## orthorhombic CoPS [Pmn2$_{1}$]
SCAN+rVV10 results
computed minimum direct energy gap: 1.227 eV